First-principles data

bare TiN(100), bis(ethylcyclopentadienyl)ruthenium adsorbed on a full inhibitor layer of diethyl sulfide (bound by Et2S → C2H5S* + C2H5*; 2.2 per nm²), 1.78 nm² cell by rev-vdW-DF2//r2SCAN+rVV10 (remark: not checked against measurements) -> adsorption energy for molecular (undissociated) adsorption, negative if favorable -0.80 eV
a-HfO<sub>2</sub> slab with 6.7 surface OH per nm², tetrakis(dimethylamido)hafnium adsorbed on a full inhibitor layer of isopropanol (bound by iPrOH + OH* → C3H7O* + H2O; 5.0 per nm²), less one molecule per cell,, 1.19 nm² cell by optB88-vdW//r2SCAN+rVV10 (remark: not checked against measurements; one patch of a glass that a learned potential made) -> adsorption energy for molecular (undissociated) adsorption, negative if favorable -0.94 eV
amorphous Al2O3 with 7.2 OH per nm², MoO2Cl2 adsorbed on a full inhibitor layer of trimethoxy(phenyl)silane (bound by SiPh(OMe)3 + H* → SiC8H11O2* + CH4O; 1.8 per nm²), less one molecule per cell,, 1.11 nm² cell by HSE06-D3(BJ)//r2SCAN+rVV10 (remark: not checked against measurements; includes a rearrangement of the surface; one patch of a glass that a learned potential made; the slab has a lower form) -> adsorption energy for molecular (undissociated) adsorption, negative if favorable -1.57 eV
clean Cu(111) surface, dicarbonyl(cyclopentadienyl)(ethyl)ruthenium adsorbed on a full inhibitor layer of aniline (bound by aniline → C6H6N* + ½ H2; 5.4 per nm²), less one molecule per cell,, 1.48 nm² cell by optB88-vdW//r2SCAN+rVV10 (remark: not checked against measurements) -> adsorption energy for molecular (undissociated) adsorption, negative if favorable -0.75 eV
clean Ru(0001) surface, H2O adsorbed on a full inhibitor layer of 1-hexyne (bound by BuCCH → C6H9* + ½ H2; 6.3 per nm²), 1.57 nm² cell by optB88-vdW//r2SCAN+rVV10 (remark: r2SCAN+rVV10 missed its lab check on layers' densities and losses) -> adsorption energy for molecular (undissociated) adsorption, negative if favorable -0.17 eV
a-InGaZnO<sub>4</sub> slab with 6.9 surface OH per nm², tetrakis(tert-butoxo)hafnium adsorbed, 2.33 nm² cell by HSE06-D3(BJ)//r2SCAN+rVV10 (remark: not checked against measurements; includes a rearrangement of the surface; one patch of a glass that a learned potential made; the adsorbed molecule has a nearly broken bond; the slab has a lower form) -> adsorption energy for molecular (undissociated) adsorption, negative if favorable -2.65 eV
wz-CoO(0001) with 5.7 bridging OH nm⁻², as a model of the native oxide on cobalt, MoCl5 adsorbed on a full inhibitor layer of aniline (bound by aniline + OH* → C6H6N* + H2O; 3.6 per nm²), less one molecule per cell,, 1.40 nm² cell by optB88-vdW//r2SCAN+rVV10 (remark: not checked against measurements; includes a rearrangement of the surface; the reference layer relaxed to a lower form; this method nearly closes the oxide's gap) -> adsorption energy for molecular (undissociated) adsorption, negative if favorable -2.41 eV
clean W(110) surface, HfCl4 adsorbed on a full inhibitor layer of phenol (bound by phenol → C6H5O* + ½ H2; 2.7 per nm²), less one molecule per cell,, 1.48 nm² cell by optB88-vdW//r2SCAN+rVV10 (remark: not checked against measurements) -> adsorption energy for molecular (undissociated) adsorption, negative if favorable -2.27 eV